{"formula": "KBrCl₂", "sg": "P2₁/c", "xc": "r²SCAN+rVV10", "mean Bader charge (K) [e]": 0.87, "mean Bader charge (Br) [e]": 0.10, "mean Bader charge (Cl) [e]": -0.49}
{"formula": "ZnGa4", "sg": "P-421c", "xc": "r2SCAN meta-GGA", "mean Bader charge (Zn) [e]": 0.02, "mean Bader charge (Ga) [e]": -0.01}
{"formula": "VTlK₂Te₄", "sg": "I4̄2m", "xc": "r²SCAN+rVV10", "mean Bader charge (K) [e]": 0.80, "mean Bader charge (Tl) [e]": 0.40, "mean Bader charge (V) [e]": 1.18, "mean Bader charge (Te) [e]": -0.80}
{"formula": "NbPOCl₈", "sg": "Pnma", "xc": "r²SCAN+rVV10", "mean Bader charge (Nb) [e]": 2.51, "mean Bader charge (P) [e]": 3.26, "mean Bader charge (O) [e]": -1.47, "mean Bader charge (Cl) [e]": -0.54}
{"formula": "InPd₃Mg₂Y₃", "sg": "Amm2", "xc": "r2SCAN meta-GGA", "mean Bader charge (Y) [e]": 1.63, "mean Bader charge (Mg) [e]": 1.36, "mean Bader charge (Pd) [e]": -2.37, "mean Bader charge (In) [e]": -0.49}
{"formula": "Bi₂Sc₃Se", "sg": "Fddd", "xc": "r2SCAN meta-GGA", "mean Bader charge (Sc) [e]": 1.56, "mean Bader charge (Bi) [e]": -1.57, "mean Bader charge (Se) [e]": -1.54}
{"formula": "C₁₄H₁₂N₄O₃", "sg": "P1̄", "xc": "r²SCAN+rVV10", "mean Bader charge (C) [e]": 0.48, "mean Bader charge (H) [e]": 0.09, "mean Bader charge (O) [e]": -1.20, "mean Bader charge (N) [e]": -1.06}
{"formula": "FeGeAsO", "sg": "Pmc2₁", "xc": "r2SCAN meta-GGA", "mean Bader charge (Fe) [e]": 1.02, "mean Bader charge (Ge) [e]": 0.91, "mean Bader charge (As) [e]": -0.68, "mean Bader charge (O) [e]": -1.25}
{"formula": "C₁₃H₁₄N₄O₄", "sg": "P1̄", "xc": "r²SCAN+rVV10", "mean Bader charge (C) [e]": 0.36, "mean Bader charge (H) [e]": 0.17, "mean Bader charge (O) [e]": -0.87, "mean Bader charge (N) [e]": -0.91}
{"formula": "HfO₂", "sg": "Pbca", "xc": "r2SCAN meta-GGA", "mean Bader charge (Hf) [e]": 2.73, "mean Bader charge (O) [e]": -1.37}
{"formula": "In₇Rh₂Mg₃", "sg": "C2/c", "xc": "r2SCAN meta-GGA", "mean Bader charge (Mg) [e]": 1.51, "mean Bader charge (Rh) [e]": -1.72, "mean Bader charge (In) [e]": -0.16}
{"formula": "C₆H₁₆F₂N₂O₆SU", "sg": "P1̄", "xc": "r²SCAN+rVV10", "mean Bader charge (F) [e]": -0.76}
{"formula": "YTaB4", "sg": "P6/mmm", "xc": "r2SCAN meta-GGA", "mean Bader charge (Y) [e]": 1.43, "mean Bader charge (Ta) [e]": 1.63, "mean Bader charge (B) [e]": -0.76}
{"formula": "LaSe₂F", "sg": "Cm", "xc": "r2SCAN meta-GGA", "mean Bader charge (La) [e]": 2.06, "mean Bader charge (Se) [e]": -0.62, "mean Bader charge (F) [e]": -0.81}
{"formula": "Pt₃Pd₂Ti₄", "sg": "C2/m", "xc": "r2SCAN meta-GGA", "mean Bader charge (Ti) [e]": 1.44, "mean Bader charge (Pd) [e]": -0.77, "mean Bader charge (Pt) [e]": -1.40}
{"formula": "BiZr₅", "sg": "P6̄2m", "xc": "r2SCAN meta-GGA", "mean Bader charge (Zr) [e]": 0.27, "mean Bader charge (Bi) [e]": -1.36}